DFT results

Task: estimate the SevenNet-0 (machine-learned potential) result for Al1 Co12 Ga1 Ta2 (I4/mmm).
Answer: bulk modulus B 204 GPa

Q: What does r²SCAN+rVV10 give for InSiTe3 (P-31m)?
A: The bulk modulus B is 27 GPa.

Task: estimate the HSE result for O1 Sc2 Zr1 (Cmmm).
Answer: bulk modulus B 103 GPa

Task: estimate the GGA-PBEsol result for Ti4Rh4As3P (P-43m).
Answer: bulk modulus B 177 GPa

Q: What does r²SCAN give for rock-salt AmAs?
A: The bulk modulus B is 62 GPa.

Q: What does GGA-PBEsol give for Cu1 Hf2 La1 N4 (Cmcm)?
A: The bulk modulus B is 209 GPa.

Q: What does r²SCAN give for Ag1 Al4 Ba2 Mg1 (C2/m)?
A: The bulk modulus B is 40 GPa.

Q: What does GGA-PBEsol give for FrRbMnF6 (F-43m)?
A: The bulk modulus B is 17 GPa.

Task: estimate the PET-OMat-S (machine-learned potential) result for Ge1 Ni1 Pd1 Si1 (Pmn2_1).
Answer: bulk modulus B 136 GPa

Q: What does GGA-PBEsol give for Cr2 Mn1 O8 Te1 (Cmmm) (remark: not the ground state)?
A: The bulk modulus B is 201 GPa.

Q: What does GGA-PBEsol give for Ba2 Mg3 O6 Sr1 (C2)?
A: The bulk modulus B is 87 GPa.

Q: What does GGA-PBEsol give for AlGe2Sb (I-42d)?
A: The bulk modulus B is 57 GPa.

Q: What does GGA-PBEsol give for H1 Lu1 O1 S1 (P2_1/m)?
A: The bulk modulus B is 79 GPa.

Q: What does r²SCAN give for Ta2O5 (tantalum(V) oxide) (C2/m) (remark: doubtful: it relaxed to a cell whose proportions differ from the given one's by over 8%)?
A: The bulk modulus B is 69 GPa.

Q: What does PET-OMat-S (machine-learned potential) give for Co1 Rh1 (P4mm)?
A: The bulk modulus B is 139 GPa.

Task: estimate the GGA-PBEsol result for Al2 P1 Zr6 (P-62m).
Answer: bulk modulus B 119 GPa

Q: What does PET-MAD-S 1.6 (machine-learned potential) give for Al1 In3 Sb1 Te3 (Immm)?
A: The bulk modulus B is 47 GPa.

Q: What does EAM (force field) give for Ag5 Al1 Pd3 (Imm2)?
A: The bulk modulus B is 130 GPa.

Q: What does MACE-MPA-0 (machine-learned potential) give for Ba3In2Bi3Sb (Cm)?
A: The bulk modulus B is 24 GPa.

Task: estimate the EAM (force field) result for Co3 Fe2 Pd3 (P3m1).
Answer: bulk modulus B 167 GPa

Q: What does PET-MAD-S 1.6+D3(BJ) (machine-learned potential) give for Cu4 Hg2 S1 Si2 Te7 (P1)?
A: The bulk modulus B is 53 GPa.

Task: estimate the HISS result for ScMo2Al4 (I4/mmm).
Answer: bulk modulus B 155 GPa

Task: estimate the GGA-PBEsol result for N1 V2 Zn1 (P6_3/mmc).
Answer: bulk modulus B 184 GPa

Task: estimate the GGA-PBEsol result for Cu1 Nb10 Rh1 (C2/m).
Answer: bulk modulus B 192 GPa

Task: estimate the GGA-PBEsol result for Ag1 Mg6 Pt2 (P-3m1).
Answer: bulk modulus B 75 GPa

Q: What does PET-OMat-S (machine-learned potential) give for Al4 Ga2 Ti9 (Cm)?
A: The bulk modulus B is 113 GPa.

Task: estimate the GGA-PBEsol result for Au8Ga2Sb (C2/m).
Answer: bulk modulus B 112 GPa

Q: What does r²SCAN give for B8 aluminium arsenide?
A: The bulk modulus B is 94 GPa.
When it is measured, the bulk modulus is 73 GPa (NiAs type, high-pressure phase, extrapolated to zero pressure, EDXD).

Task: estimate the PET-OMat-S (machine-learned potential) result for Ni1 Rh3 (I4/mmm).
Answer: bulk modulus B 235 GPa

Task: estimate the HSE result for Al1 P1 Se2 Te2 (P1).
Answer: bulk modulus B 17 GPa

Q: What does GGA-PBEsol give for B1 Cu1 Hg2 S4 (I-4)?
A: The bulk modulus B is 84 GPa.

Task: estimate the GGA-PBEsol result for Cd1 Hg2 Te3 (Pmm2).
Answer: bulk modulus B 42 GPa